formula	case	theory	remark	lowest resonant phonon-scattering frequency (sharp or broad, from the scattering phase shifts) [THz]
zincblende gallium arsenide	point defect Y_Ga, zero net charge	r²SCAN + T-matrix	not checked against measurements	1.5